{"formula": "Hf2 Si4 Ta1 V1", "sg": "Pmm2, No. 25", "xc": "MACE-MPA-0 (machine-learned potential)", "remark": "without LO-TO splitting", "highest zone-center phonon [cm-1]": 378}
{"formula": "Bi1 Fe1 In2 O6", "sg": "R3, No. 146", "xc": "MACE-MPA-0 (machine-learned potential)", "remark": "not the ground state; without LO-TO splitting", "highest zone-center phonon [cm-1]": 554}